The initial uptake of MoCl5 after the inhibitor butyl(dimethylamino)dimethylsilane (100 Pa; a full layer wherever it stays) on bare Mo(110) as against amorphous SiO$_2$ with 4.1 × 10¹⁴ OH/cm² (partial pressure of the precursor: 10 Pa) was studied in transition-state theory on r²SCAN+rVV10 (no better than guessing on published processes) (remark: this method missed its lab check on sticking probabilities; first steps on ideal surfaces, not a film's selectivity; one patch of a glass that a learned potential made; the slab has a lower form; this approach missed its lab check on selectivity; uptake on Mo(110) is rough; uptake on SiO2 is rough), where its base-10 logarithm of the uptake rate on Mo(110) relative to SiO$_2$ at 250 °C equals 9.7 and its base-10 logarithm of the uptake rate on Mo(110) relative to SiO$_2$ at 400 °C equals 8.6.